Computed values

## gaseous GeCl(OEt), name: chloro(ethoxo)germanium
ωB97M-V//ωB97X-D3(BJ) results
weight of Cl-centered 3p orbitals in the vertical-ionization hole orbital: 32 %
weight of Ge-centered 4s orbitals in the vertical-ionization hole orbital: 28 %
weight of Ge-centered 4p orbitals in the vertical-ionization hole orbital: 23 %
weight of O-centered 2p orbitals in the vertical-ionization hole orbital: 9 %
rms radius of the orbital vacated by ionization without geometry relaxation: 1.9 Å